DFT results

S vacancy near the interface of amorphous Al$_{2}$O$_{3}$ on one-layer MoS$_{2}$, 1.5 Å into the monolayer MoS2 from interface 2, at a site bonded to 3 Mo, Fermi level at the VBM of monolayer MoS2, against orthorhombic S8 by HSE06+D3(BJ) (remark: one site in one model; a nearby site is lower; a lower state of another sort isn't counted; a broken-symmetry spin state; not checked against measurements) → formation energy (q = -1) 4.92 eV
α-cristobalite SiO2(101) with 4.9 single silanols per nm², reaction O-[C3H9Si]* + Ru(EtCp)2 → O-Ru(EtCp)* + [C3H9Si]EtCp (Ru(EtCp)2 = bis(ethylcyclopentadienyl)ruthenium) at a full inhibitor layer of (dimethylamino)trimethylsilane (bound by SiMe3(NMe2) + H* → SiC3H9* + C2H7N; 2.5 per nm²), less one molecule per cell,, 1.63 nm² cell, gas at 10 Pa by transition-state theory on optB88-vdW//r2SCAN+rVV10 (remark: not checked against measurements; a higher saddle may lie on the way; from a constrained structure, not a true saddle; the separated products may be too high; with estimated vibrations) → lg(r$_{net}$ / s⁻¹) per site, competing pathways excluded, T = 150 °C -34.7, lg(r$_{net}$ / s⁻¹) per site, competing pathways excluded, T = 250 °C -27.6, lg(r$_{net}$ / s⁻¹) per site, competing pathways excluded, T = 350 °C -23.3
reaction [Zr(OH)$_{2}$(H$_{2}$O)$_{6}$]²⁺ + C$_{5}$H$_{8}$O$_{2}$ ⇌ [Zr(C$_{5}$H$_{7}$O$_{2}$)(OH)(H$_{2}$O)$_{4}$]²⁺ + 3 H$_{2}$O in aqueous solution, ligand, in any protonation state: acetylacetonate by LC-ωPBE-D3(BJ)/SMD//B3LYP-D4 with no outer waters (remark: not checked against measurements, and ωB97M-V/SMD's mean absolute error on binding constants is 8.1 log units) → decimal logarithm of the equilibrium constant K at 25 °C 9.0
Zn(C$_{2}$H$_{5}$)F on Rh(111) by rev-vdW-DF2 (remark: some starts fell apart, so it may be short-lived) → d$_{min}$(Zn–Rh), adsorbate Zn to surface Rh 2.67 Å, d$_{min}$(F–Rh), adsorbate F to surface Rh 2.13 Å, d(Zn–C) in the adsorbate 1.98 Å, maximum C-H bond length within the adsorbate 1.11 Å, internal C-C bond length of the adsorbate 1.52 Å, d(Zn–F) in the adsorbate 1.96 Å